Relaxed structures from a DFT study of Li on Hf's site in HfZrO4 (P21)

They can include metastable forms and reference structures, such as a clean host or a free molecule. Learned potentials proposed many of the starting structures, and made any amorphous part.

A periodic cell (Hf31LiO128Zr32, charge -2, atomic moments summing to 0.8 μB), relaxed in r2SCAN:
192
Lattice="10.1016 -10.1551 -0.0009 -10.1016 -10.1551 0.0009 -10.097 0 -10.5312" pbc="T T T"
Hf -13.957 -15.244 -10.361
Hf -8.929 -15.193 -10.355
Li -18.952 -10.399 -10.363
Hf -3.868 -10.162 -10.358
Hf -13.974 -10.147 -10.374
Hf -8.921 -10.136 -10.365
Hf -13.95 -5.051 -10.363
Hf -8.913 -5.067 -10.355
O -7.86 -16.946 -9.824
O -2.863 -11.966 -9.846
O -12.942 -11.936 -9.83
O -7.902 -11.94 -9.84
O -12.944 -6.865 -9.841
O -7.903 -6.902 -9.847
O -2.835 -6.879 -9.831
O -7.869 -2.014 -9.801
O -15.34 -8.875 -9.386
O -5.239 -13.957 -9.348
O -10.293 -13.919 -9.326
O -10.294 -8.87 -9.342
O -5.255 -8.88 -9.341
O -10.299 -3.821 -9.339
O -5.229 -3.814 -9.33
O -0.346 -8.781 -9.189
O -5.215 -16.49 -9.122
O -10.247 -16.441 -9.146
O -0.245 -11.471 -9.106
O -15.327 -11.416 -9.135
O -10.279 -11.397 -9.134
O -5.247 -11.421 -9.125
O -5.222 -6.351 -9.125
O -10.282 -6.345 -9.134
O -7.874 -19.52 -8.603
O -12.979 -14.517 -8.607
O -7.929 -14.47 -8.61
O -2.891 -14.528 -8.603
O -7.945 -9.451 -8.601
O -2.942 -9.491 -8.582
O -12.993 -9.435 -8.619
O -7.968 -4.458 -8.571
Zr -8.916 -17.814 -8.126
Zr -13.969 -12.677 -8.064
Zr -8.916 -12.658 -8.065
Zr -3.853 -12.674 -8.073
Zr -13.961 -7.6 -8.065
Zr -8.91 -7.594 -8.072
Zr -3.843 -7.62 -8.075
Zr -8.918 -2.501 -8.124
Zr -16.374 -10.14 -7.758
Zr -1.129 -10.126 -7.784
Zr -11.264 -15.218 -7.734
Zr -6.246 -15.224 -7.734
Zr -11.286 -10.13 -7.741
Zr -6.223 -10.134 -7.734
Zr -6.229 -5.074 -7.734
Zr -11.267 -5.049 -7.742
O -7.213 -17.033 -7.173
O -12.248 -11.975 -7.195
O -7.21 -11.965 -7.181
O -2.176 -11.992 -7.175
O -12.251 -6.904 -7.202
O -7.191 -6.926 -7.195
O -2.155 -6.888 -7.189
O -7.209 -1.815 -7.173
O -4.875 -13.954 -6.678
O -9.914 -13.937 -6.665
O -14.976 -8.874 -6.694
O -9.92 -8.871 -6.693
O -4.872 -8.873 -6.672
O -9.915 -3.794 -6.67
O -4.863 -3.8 -6.672
O 0.226 -8.872 -6.627
O -9.911 -16.476 -6.46
O -4.844 -16.49 -6.467
O -14.935 -11.423 -6.461
O -9.897 -11.397 -6.473
O -4.858 -11.41 -6.464
O 0.196 -11.4 -6.471
O -9.898 -6.333 -6.471
O -4.849 -6.337 -6.459
O -7.255 -14.472 -5.962
O -2.194 -14.492 -5.969
O -12.305 -9.401 -5.978
O -2.19 -9.387 -5.977
O -7.239 -4.335 -5.958
O -2.196 -4.322 -5.962
O -7.248 -9.402 -5.948
O 2.867 -9.415 -5.942
Hf -6.228 -17.763 -5.451
Hf -1.164 -12.677 -5.459
Hf -11.269 -12.674 -5.434
Hf -6.226 -12.683 -5.438
Hf -11.269 -7.603 -5.444
Hf -6.219 -7.602 -5.433
Hf -1.157 -7.602 -5.448
Hf -6.219 -2.522 -5.447
Hf -8.93 -15.215 -5.085
Hf -3.872 -15.224 -5.103
Hf -13.978 -10.143 -5.097
Hf -8.926 -10.145 -5.101
Hf -3.847 -10.144 -5.121
Hf 1.172 -10.138 -5.104
Hf -8.927 -5.058 -5.105
Hf -3.868 -5.067 -5.098
O -2.843 -17.023 -4.577
O -7.886 -11.921 -4.551
O -2.836 -11.941 -4.564
O 2.206 -11.95 -4.564
O -7.894 -6.857 -4.575
O -2.843 -6.869 -4.567
O 2.207 -6.861 -4.562
O -2.849 -1.793 -4.57
O -5.24 -13.95 -4.077
O -0.189 -13.94 -4.07
O -10.261 -8.863 -4.114
O -5.232 -8.883 -4.083
O -0.199 -8.864 -4.054
O 4.859 -8.874 -4.077
O -5.248 -3.802 -4.07
O -0.195 -3.778 -4.052
O -5.218 -16.494 -3.864
O -0.192 -16.478 -3.872
O -10.292 -11.396 -3.899
O -5.211 -11.419 -3.874
O -0.176 -11.404 -3.865
O 4.873 -11.413 -3.863
O -5.225 -6.341 -3.855
O -0.178 -6.325 -3.858
O -2.879 -19.588 -3.356
O -2.884 -14.51 -3.354
O -7.944 -14.519 -3.334
O 2.153 -14.524 -3.339
O -7.932 -9.44 -3.278
O -2.891 -9.442 -3.347
O 2.15 -9.44 -3.339
O -2.892 -4.365 -3.343
Zr -3.845 -17.761 -2.794
Zr -3.856 -12.686 -2.8
Zr 1.184 -12.67 -2.807
Zr -8.937 -12.629 -2.759
Zr -8.948 -7.582 -2.789
Zr -3.859 -7.605 -2.802
Zr 1.185 -7.592 -2.8
Zr -3.859 -2.517 -2.794
Zr -6.235 -15.221 -2.477
Zr -1.182 -15.21 -2.458
Zr -6.2 -10.171 -2.502
Zr -1.176 -10.129 -2.474
Zr 3.868 -10.136 -2.477
Zr -6.232 -5.057 -2.475
Zr -1.176 -5.041 -2.453
Zr -11.247 -10.14 -2.441
O -2.179 -17.005 -1.915
O -7.169 -12.005 -1.937
O -2.153 -11.97 -1.926
O 2.889 -11.978 -1.927
O -7.201 -6.927 -1.918
O -2.154 -6.898 -1.928
O 2.902 -6.919 -1.935
O -2.188 -1.816 -1.907
O -10.044 -8.762 -1.514
O -4.851 -13.968 -1.418
O 0.179 -13.926 -1.401
O -4.885 -8.877 -1.423
O 0.182 -8.867 -1.404
O 5.225 -8.878 -1.416
O -4.869 -3.795 -1.413
O 0.204 -3.801 -1.387
O -9.923 -11.422 -1.281
O -4.855 -16.498 -1.196
O 0.215 -16.448 -1.203
O -4.844 -11.406 -1.209
O 0.196 -11.396 -1.203
O 5.229 -11.413 -1.2
O -4.848 -6.323 -1.196
O 0.199 -6.333 -1.199
O -2.201 -14.459 -0.698
O 2.854 -14.479 -0.714
O -7.307 -9.364 -0.707
O -2.204 -9.398 -0.71
O 2.85 -9.412 -0.703
O 7.875 -9.403 -0.694
O 2.884 -4.391 -0.694
O -2.189 -4.327 -0.704
Hf -1.125 -17.803 -0.16
Hf -6.229 -12.716 -0.173
Hf -1.172 -12.668 -0.171
Hf 3.877 -12.685 -0.171
Hf -6.216 -7.553 -0.155
Hf -1.169 -7.599 -0.173
Hf 3.885 -7.61 -0.178
Hf -1.109 -2.465 -0.167

A periodic cell (Hf31LiO128Zr32, atomic moments summing to 0.9 μB), relaxed in r2SCAN with forces of up to 0.19 eV/Å left:
192
Lattice="10.1016 -10.1551 -0.0009 -10.1016 -10.1551 0.0009 -10.097 0 -10.5312" pbc="T T T"
Hf -13.96 -15.259 -10.376
Hf -8.941 -15.167 -10.357
Li -19.179 -10.61 -10.378
Hf -13.999 -10.157 -10.364
Hf -3.868 -10.165 -10.362
Hf -8.923 -10.137 -10.362
Hf -8.911 -5.074 -10.359
Hf -13.939 -5.034 -10.356
O -17.673 -9.302 -10.27
O -7.901 -6.909 -9.85
O -7.888 -16.935 -9.763
O -2.87 -11.974 -9.842
O -12.942 -11.915 -9.836
O -7.903 -11.942 -9.835
O -12.944 -6.858 -9.82
O -2.828 -6.88 -9.828
O -7.874 -2.041 -9.796
O -10.305 -8.874 -9.35
O -5.238 -13.951 -9.339
O -10.302 -13.905 -9.314
O -15.331 -8.855 -9.301
O -5.244 -8.885 -9.349
O -10.293 -3.826 -9.334
O -5.223 -3.823 -9.337
O -0.253 -8.761 -9.174
O -5.214 -16.469 -9.117
O -10.279 -16.4 -9.121
O -0.239 -11.474 -9.113
O -15.328 -11.424 -9.141
O -10.276 -11.392 -9.127
O -5.243 -11.418 -9.121
O -5.216 -6.355 -9.121
O -10.282 -6.348 -9.135
O -17.926 -9.41 -8.93
O -12.986 -14.513 -8.617
O -7.942 -14.473 -8.598
O -2.88 -14.526 -8.602
O -7.941 -9.45 -8.605
O -2.908 -9.476 -8.595
O -12.997 -9.445 -8.606
O -7.964 -4.479 -8.567
Zr -9.01 -17.649 -8.055
Zr -13.944 -12.707 -8.079
Zr -3.847 -12.673 -8.067
Zr -8.917 -12.649 -8.057
Zr -13.925 -7.588 -8.052
Zr -8.905 -7.592 -8.073
Zr -3.838 -7.619 -8.078
Zr -8.903 -2.525 -8.114
Zr -1.118 -10.128 -7.786
Zr -11.294 -15.171 -7.71
Zr -6.25 -15.205 -7.727
Zr -16.192 -10.191 -7.653
Zr -11.277 -10.127 -7.738
Zr -6.221 -10.134 -7.737
Zr -11.253 -5.054 -7.736
Zr -6.222 -5.085 -7.732
O -7.213 -17.048 -7.186
O -12.235 -12 -7.199
O -7.21 -11.966 -7.171
O -2.172 -11.973 -7.169
O -12.232 -6.91 -7.186
O -7.187 -6.932 -7.185
O -2.153 -6.873 -7.172
O -7.186 -1.787 -7.174
O -4.872 -13.959 -6.68
O -9.91 -8.868 -6.693
O -4.859 -8.88 -6.687
O -9.91 -3.797 -6.664
O -4.86 -3.791 -6.67
O -9.915 -13.93 -6.647
O -14.914 -8.874 -6.632
O 0.258 -8.861 -6.65
O -9.903 -16.464 -6.473
O -4.853 -16.495 -6.47
O -14.923 -11.403 -6.476
O -9.885 -11.393 -6.458
O -4.851 -11.416 -6.47
O 0.21 -11.398 -6.483
O -9.883 -6.333 -6.461
O -4.85 -6.336 -6.442
O 2.839 -9.4 -6.093
O -7.258 -14.468 -5.965
O -2.191 -14.487 -5.972
O -12.272 -9.421 -5.96
O -2.166 -9.376 -5.972
O -7.244 -4.325 -5.957
O -7.241 -9.402 -5.933
O -2.204 -4.325 -5.947
Hf -6.213 -12.697 -5.45
Hf -1.153 -12.683 -5.463
Hf -6.219 -17.756 -5.446
Hf -11.264 -12.666 -5.424
Hf -11.247 -7.607 -5.429
Hf -6.216 -7.612 -5.43
Hf -1.176 -7.595 -5.432
Hf -6.225 -2.55 -5.433
Hf -8.922 -15.203 -5.066
Hf -3.859 -15.236 -5.106
Hf -3.822 -10.157 -5.146
Hf -13.934 -10.135 -5.051
Hf -8.915 -10.142 -5.093
Hf 1.171 -10.139 -5.111
Hf -8.925 -5.061 -5.091
Hf -3.873 -5.08 -5.077
O -2.838 -17.038 -4.577
O -2.809 -11.94 -4.561
O 2.215 -11.94 -4.569
O 2.21 -6.853 -4.571
O -2.847 -1.791 -4.566
O -7.833 -11.88 -4.506
O -2.855 -6.892 -4.532
O -7.869 -6.847 -4.54
O -5.228 -13.968 -4.084
O -0.182 -13.938 -4.062
O -10.238 -8.866 -4.1
O -5.214 -8.912 -4.108
O -0.208 -8.87 -4.066
O 4.841 -8.891 -4.075
O -5.257 -3.828 -4.066
O -0.194 -3.777 -4.045
O -5.216 -16.508 -3.87
O -0.183 -16.482 -3.857
O -5.173 -11.459 -3.905
O -10.279 -11.403 -3.895
O -0.161 -11.393 -3.876
O 4.879 -11.429 -3.867
O -0.173 -6.327 -3.869
O -5.221 -6.373 -3.821
O -2.874 -14.531 -3.353
O 2.172 -9.425 -3.393
O -2.87 -19.579 -3.343
O -7.933 -14.498 -3.342
O 2.161 -14.518 -3.327
O -2.925 -9.463 -3.327
O -2.888 -4.363 -3.34
O -7.915 -9.427 -3.211
Zr -3.847 -17.756 -2.79
Zr -3.817 -12.718 -2.796
Zr 1.184 -12.666 -2.806
Zr -8.946 -12.643 -2.76
Zr -8.927 -7.581 -2.768
Zr -3.877 -7.642 -2.773
Zr 1.186 -7.602 -2.802
Zr -3.865 -2.533 -2.786
Zr -6.183 -10.269 -2.626
Zr -6.231 -15.234 -2.485
Zr -1.182 -10.139 -2.484
Zr 3.871 -10.145 -2.478
Zr -6.242 -5.078 -2.46
Zr -1.179 -5.057 -2.457
Zr -1.174 -15.217 -2.447
Zr -11.238 -10.144 -2.432
O -2.18 -17.005 -1.904
O -2.134 -11.974 -1.93
O 2.885 -11.981 -1.925
O -7.204 -11.942 -1.886
O -2.168 -6.895 -1.93
O 2.896 -6.92 -1.943
O -2.209 -1.806 -1.902
O -7.222 -6.923 -1.824
O -10.012 -8.782 -1.486
O -4.858 -13.981 -1.429
O 0.191 -13.928 -1.387
O -5.181 -8.909 -1.369
O 0.154 -8.877 -1.415
O 5.232 -8.889 -1.42
O -4.875 -3.809 -1.408
O 0.201 -3.818 -1.391
O -9.952 -11.456 -1.287
O -4.86 -16.509 -1.198
O 0.202 -16.455 -1.173
O -4.825 -11.421 -1.235
O 0.191 -11.392 -1.202
O 5.223 -11.418 -1.197
O -4.815 -6.344 -1.177
O 0.196 -6.345 -1.203
O 2.863 -14.492 -0.691
O -2.209 -14.444 -0.7
O 2.836 -9.408 -0.727
O 7.894 -9.407 -0.685
O -2.299 -9.346 -0.742
O 2.881 -4.387 -0.707
O -2.188 -4.326 -0.708
Hf -1.124 -17.818 -0.154
Hf -6.226 -12.734 -0.177
Hf -1.167 -12.663 -0.168
Hf 3.876 -12.685 -0.164
Hf -1.177 -7.596 -0.177
Hf 3.88 -7.621 -0.18
Hf -1.137 -2.498 -0.166
Hf -6.182 -7.472 -0.067

A periodic cell (Hf31LiO128Zr32, charge +2, atomic moments summing to 0.9 μB), relaxed in r2SCAN with forces of up to 0.11 eV/Å left:
192
Lattice="10.1016 -10.1551 -0.0009 -10.1016 -10.1551 0.0009 -10.097 0 -10.5312" pbc="T T T"
Li -19.668 -10.095 -10.524
Hf -13.918 -15.309 -10.381
Hf -8.934 -15.205 -10.363
Hf -13.979 -10.162 -10.352
Hf -3.863 -10.171 -10.363
Hf -8.922 -10.149 -10.367
Hf -13.952 -5.052 -10.366
Hf -8.915 -5.079 -10.375
O -17.908 -11.751 -9.877
O -7.917 -17.08 -9.771
O -7.894 -11.954 -9.837
O -2.85 -11.971 -9.832
O -12.929 -11.932 -9.85
O -12.956 -6.887 -9.821
O -2.828 -6.912 -9.826
O -7.869 -6.84 -9.818
O -17.733 -10.375 -9.667
O -5.178 -3.855 -9.379
O -5.242 -13.964 -9.338
O -10.287 -13.921 -9.324
O -15.449 -8.902 -9.263
O -10.31 -8.879 -9.345
O -5.237 -8.896 -9.339
O -10.272 -3.819 -9.329
O -15.311 -11.478 -9.164
O -0.131 -8.803 -9.206
O -5.23 -16.495 -9.134
O -10.307 -16.414 -9.126
O -0.189 -11.473 -9.098
O -10.271 -11.402 -9.133
O -5.231 -11.428 -9.129
O -5.207 -6.368 -9.117
O -10.267 -6.343 -9.131
O -7.88 -4.235 -8.68
O -12.972 -14.536 -8.623
O -7.957 -14.536 -8.599
O -2.892 -14.543 -8.608
O -13.04 -9.46 -8.604
O -2.881 -9.464 -8.599
O -7.935 -9.437 -8.621
Zr -13.913 -12.737 -8.091
Zr -8.916 -12.668 -8.066
Zr -3.852 -12.682 -8.065
Zr -13.949 -7.594 -8.052
Zr -8.914 -7.609 -8.065
Zr -3.845 -7.626 -8.06
Zr -9.051 -17.617 -8.015
Zr -8.996 -2.546 -8.003
Zr -1.135 -10.14 -7.774
Zr -6.229 -5.077 -7.762
Zr -11.292 -15.17 -7.7
Zr -6.245 -15.217 -7.731
Zr -11.28 -10.138 -7.738
Zr -6.226 -10.149 -7.744
Zr -11.291 -5.082 -7.739
Zr -16.133 -10.226 -7.634
O -7.222 -17.081 -7.205
O -12.237 -12.001 -7.203
O -7.205 -11.985 -7.185
O -2.157 -11.991 -7.179
O -12.255 -6.919 -7.187
O -7.219 -6.88 -7.181
O -2.148 -6.884 -7.173
O -7.227 -1.768 -7.239
O -4.868 -13.969 -6.679
O -9.917 -8.876 -6.69
O -4.867 -8.885 -6.676
O 0.235 -8.867 -6.655
O -9.929 -3.806 -6.672
O -4.887 -3.803 -6.704
O -9.913 -13.934 -6.642
O -14.901 -8.889 -6.611
O -9.919 -16.461 -6.462
O -4.87 -16.508 -6.477
O -14.928 -11.425 -6.483
O -9.89 -11.397 -6.474
O -4.849 -11.422 -6.473
O 0.195 -11.415 -6.458
O -9.905 -6.339 -6.459
O -4.859 -6.341 -6.454
O 2.817 -9.411 -6.167
O -7.252 -14.492 -5.968
O -2.198 -14.499 -5.972
O -12.273 -9.432 -5.961
O -7.25 -9.399 -5.954
O -2.178 -9.396 -5.969
O -7.28 -4.312 -5.998
O -2.219 -4.313 -5.958
Hf -6.231 -17.769 -5.452
Hf -6.217 -12.704 -5.452
Hf -11.258 -12.667 -5.423
Hf -1.176 -12.696 -5.44
Hf -11.258 -7.62 -5.427
Hf -6.223 -7.611 -5.434
Hf -1.192 -7.611 -5.42
Hf -6.236 -2.57 -5.441
Hf -8.924 -15.205 -5.066
Hf -3.872 -15.246 -5.109
Hf -8.916 -10.154 -5.099
Hf -3.855 -10.142 -5.137
Hf 1.172 -10.142 -5.104
Hf -8.924 -5.091 -5.08
Hf -3.878 -5.09 -5.087
Hf -13.936 -10.142 -5.043
O -2.848 -17.046 -4.572
O -2.83 -11.942 -4.574
O 2.214 -11.945 -4.592
O 2.201 -6.872 -4.578
O -2.842 -1.791 -4.562
O -7.859 -11.918 -4.532
O -7.881 -6.865 -4.537
O -2.866 -6.897 -4.543
O -5.231 -13.968 -4.082
O -0.181 -13.956 -4.068
O -10.251 -8.879 -4.096
O -5.239 -8.903 -4.086
O -0.204 -8.882 -4.064
O 4.834 -8.894 -4.072
O -5.261 -3.825 -4.085
O -0.197 -3.785 -4.042
O -5.233 -16.509 -3.876
O -0.186 -16.5 -3.854
O -10.276 -11.413 -3.894
O -5.197 -11.44 -3.899
O -0.165 -11.408 -3.876
O 4.875 -11.436 -3.878
O -0.182 -6.337 -3.866
O -5.23 -6.369 -3.832
O -2.873 -14.534 -3.362
O 2.185 -9.431 -3.412
O -2.882 -19.586 -3.335
O -7.945 -14.525 -3.343
O 2.169 -14.533 -3.338
O -2.924 -9.467 -3.329
O -2.9 -4.377 -3.342
O -7.927 -9.468 -3.234
Zr -3.861 -17.756 -2.792
Zr -8.933 -12.657 -2.764
Zr -3.799 -12.706 -2.841
Zr 1.187 -12.681 -2.808
Zr -8.936 -7.606 -2.773
Zr -3.882 -7.644 -2.779
Zr 1.179 -7.608 -2.805
Zr -3.867 -2.541 -2.797
Zr -6.202 -10.262 -2.581
Zr -6.246 -15.246 -2.502
Zr -1.171 -15.227 -2.451
Zr -11.257 -10.156 -2.466
Zr 3.879 -10.153 -2.476
Zr -1.181 -10.148 -2.483
Zr -6.24 -5.093 -2.462
Zr -1.186 -5.064 -2.458
O -2.18 -17.03 -1.892
O -7.147 -12.031 -1.923
O -2.117 -12.001 -1.946
O 2.894 -11.996 -1.933
O -2.174 -6.908 -1.926
O 2.881 -6.901 -1.926
O -2.182 -1.832 -1.91
O -7.216 -6.975 -1.838
O -10.016 -8.817 -1.48
O -4.834 -13.986 -1.439
O 0.205 -13.95 -1.394
O -5.088 -8.921 -1.351
O 0.162 -8.886 -1.414
O 5.24 -8.892 -1.41
O -4.877 -3.821 -1.417
O 0.202 -3.827 -1.387
O -9.937 -11.464 -1.271
O -4.872 -16.509 -1.204
O 0.205 -16.482 -1.181
O -4.784 -11.444 -1.247
O 0.205 -11.408 -1.211
O 5.24 -11.428 -1.204
O -4.835 -6.355 -1.181
O 0.193 -6.353 -1.203
O -2.188 -14.473 -0.701
O 2.866 -14.53 -0.685
O -2.268 -9.385 -0.727
O 2.835 -9.402 -0.731
O 7.926 -9.439 -0.667
O -2.187 -4.338 -0.697
O 2.862 -4.301 -0.717
Hf -6.051 -12.791 -0.263
O -7.449 -9.668 -0.305
Hf -1.128 -17.812 -0.155
Hf -1.149 -12.678 -0.177
Hf 3.882 -12.698 -0.17
Hf -1.179 -7.608 -0.181
Hf 3.882 -7.628 -0.17
Hf -1.142 -2.513 -0.164
Hf -6.187 -7.512 -0.088

A periodic cell (Hf31LiO128Zr32, charge -3), relaxed in r2SCAN with forces of up to 0.12 eV/Å left:
192
Lattice="10.1016 -10.1551 -0.0009 -10.1016 -10.1551 0.0009 -10.097 0 -10.5312" pbc="T T T"
Hf -13.959 -15.242 -10.366
Hf -8.926 -15.205 -10.361
Li -18.874 -10.267 -10.385
Hf -3.867 -10.163 -10.362
Hf -13.976 -10.141 -10.376
Hf -8.921 -10.139 -10.37
Hf -13.971 -5.074 -10.368
Hf -8.914 -5.066 -10.355
O -7.904 -6.904 -9.852
O -7.87 -16.962 -9.833
O -2.86 -11.963 -9.849
O -12.942 -11.944 -9.831
O -7.899 -11.939 -9.84
O -12.938 -6.87 -9.842
O -2.838 -6.881 -9.835
O -7.874 -2.043 -9.8
O -5.243 -13.955 -9.35
O -10.291 -13.924 -9.333
O -15.308 -8.865 -9.35
O -10.286 -8.872 -9.344
O -5.253 -8.881 -9.342
O -10.303 -3.824 -9.343
O -5.232 -3.814 -9.333
O -0.332 -8.791 -9.204
O -5.205 -16.484 -9.105
O -10.255 -16.445 -9.144
O -0.249 -11.476 -9.105
O -15.33 -11.414 -9.139
O -10.278 -11.401 -9.141
O -5.244 -11.423 -9.131
O -5.223 -6.351 -9.13
O -10.28 -6.348 -9.134
O -7.88 -19.516 -8.583
O -12.983 -14.521 -8.609
O -7.93 -14.481 -8.61
O -2.895 -14.53 -8.605
O -7.942 -9.45 -8.611
O -2.939 -9.488 -8.588
O -12.979 -9.437 -8.621
O -7.975 -4.47 -8.567
Zr -8.914 -17.813 -8.125
Zr -13.972 -12.674 -8.07
Zr -8.913 -12.664 -8.068
Zr -3.852 -12.678 -8.078
Zr -13.971 -7.598 -8.07
Zr -8.907 -7.595 -8.074
Zr -3.844 -7.62 -8.076
Zr -8.92 -2.5 -8.129
Zr -16.371 -10.129 -7.765
Zr -1.129 -10.128 -7.787
Zr -11.265 -15.221 -7.737
Zr -6.238 -15.227 -7.738
Zr -11.284 -10.134 -7.747
Zr -6.222 -10.135 -7.738
Zr -11.272 -5.052 -7.745
Zr -6.231 -5.074 -7.737
O -7.214 -17.035 -7.172
O -12.253 -11.979 -7.198
O -7.208 -11.967 -7.187
O -2.175 -11.997 -7.18
O -12.249 -6.902 -7.202
O -7.187 -6.926 -7.203
O -2.156 -6.892 -7.194
O -7.21 -1.81 -7.177
O -4.873 -13.951 -6.676
O -9.914 -13.943 -6.669
O -14.973 -8.871 -6.682
O -9.92 -8.873 -6.699
O -4.87 -8.872 -6.671
O -9.918 -3.795 -6.673
O -4.866 -3.799 -6.678
O 0.219 -8.873 -6.63
O -9.916 -16.48 -6.457
O -4.845 -16.488 -6.458
O -14.936 -11.422 -6.466
O -9.902 -11.408 -6.489
O -4.855 -11.406 -6.472
O 0.194 -11.4 -6.471
O -9.897 -6.334 -6.473
O -4.849 -6.337 -6.465
O -7.254 -14.475 -5.958
O -2.197 -14.492 -5.97
O -12.306 -9.405 -5.981
O -7.247 -9.402 -5.978
O -2.198 -9.392 -5.979
O -7.24 -4.331 -5.964
O -2.198 -4.322 -5.967
O 2.87 -9.414 -5.935
Hf -1.167 -12.676 -5.46
Hf -6.221 -2.519 -5.453
Hf -6.228 -17.762 -5.448
Hf -11.27 -12.676 -5.441
Hf -6.223 -12.672 -5.431
Hf -11.27 -7.603 -5.448
Hf -6.219 -7.607 -5.432
Hf -1.165 -7.609 -5.447
Hf -8.929 -15.215 -5.088
Hf -3.873 -15.22 -5.098
Hf -13.981 -10.141 -5.101
Hf -8.925 -10.142 -5.112
Hf -3.869 -10.141 -5.102
Hf 1.174 -10.137 -5.108
Hf -8.926 -5.06 -5.105
Hf -3.873 -5.063 -5.102
O -2.841 -17.021 -4.576
O -7.905 -11.942 -4.569
O -2.837 -11.938 -4.565
O 2.205 -11.947 -4.568
O -7.896 -6.857 -4.591
O -2.842 -6.86 -4.573
O 2.204 -6.863 -4.562
O -2.851 -1.795 -4.575
O -5.246 -13.95 -4.074
O -0.194 -13.944 -4.075
O -10.285 -8.871 -4.126
O -5.24 -8.866 -4.067
O -0.195 -8.866 -4.058
O 4.856 -8.872 -4.073
O -5.245 -3.793 -4.077
O -0.201 -3.782 -4.056
O -5.22 -16.493 -3.861
O -0.183 -16.487 -3.867
O -10.301 -11.401 -3.912
O -5.223 -11.414 -3.88
O -0.176 -11.407 -3.868
O 4.87 -11.409 -3.867
O -5.228 -6.327 -3.867
O -0.18 -6.327 -3.856
O -2.889 -19.591 -3.357
O -2.887 -14.507 -3.353
O 2.156 -14.511 -3.351
O -7.956 -9.444 -3.37
O -2.878 -9.433 -3.354
O -7.951 -14.529 -3.33
O 2.15 -9.44 -3.338
O -2.895 -4.367 -3.344
Zr -3.848 -17.761 -2.795
Zr -3.88 -12.664 -2.805
Zr 1.185 -12.673 -2.81
Zr -8.943 -12.63 -2.77
Zr -8.931 -7.613 -2.794
Zr -3.87 -7.593 -2.802
Zr 1.182 -7.592 -2.802
Zr -3.862 -2.519 -2.798
Zr -6.238 -15.219 -2.475
Zr -1.185 -15.216 -2.463
Zr -11.249 -10.143 -2.453
Zr -1.18 -10.133 -2.475
Zr 3.866 -10.134 -2.48
Zr -6.235 -5.06 -2.468
Zr -6.27 -10.128 -2.41
Zr -1.182 -5.045 -2.449
O -2.184 -17.008 -1.916
O -7.177 -12.023 -1.941
O -2.156 -11.971 -1.93
O 2.889 -11.974 -1.931
O -7.215 -6.874 -1.946
O -2.149 -6.905 -1.928
O 2.903 -6.924 -1.938
O -2.19 -1.822 -1.911
O -10.055 -8.767 -1.525
O -4.853 -13.969 -1.419
O 0.174 -13.932 -1.411
O -4.798 -8.877 -1.415
O 0.189 -8.87 -1.408
O 5.224 -8.878 -1.416
O -4.87 -3.795 -1.412
O 0.202 -3.802 -1.389
O -9.926 -11.422 -1.294
O -4.856 -16.499 -1.197
O 0.206 -16.455 -1.198
O -4.838 -11.413 -1.209
O 0.2 -11.403 -1.207
O 5.23 -11.412 -1.206
O -4.864 -6.337 -1.202
O 0.201 -6.335 -1.198
O -7.187 -9.364 -0.769
O -2.2 -14.466 -0.697
O 2.843 -14.46 -0.716
O -2.178 -9.417 -0.698
O 2.852 -9.414 -0.705
O 7.87 -9.406 -0.7
O 2.886 -4.4 -0.692
O -2.197 -4.335 -0.703
Hf -1.125 -17.807 -0.164
Hf -6.229 -12.708 -0.177
Hf -1.174 -12.672 -0.179
Hf 3.877 -12.684 -0.175
Hf -6.274 -7.666 -0.194
Hf -1.169 -7.605 -0.173
Hf 3.884 -7.611 -0.18
Hf -1.105 -2.463 -0.17
